Computed values

At the DFT (PBEsol) level, a thin (101)-oriented layer of Ti4SiBi2 (~9 Å thick, indexed on the ordered crystal's axes, outermost Ti replaced by Sc) shows a net magnetization of 0.12 μ_B/atom.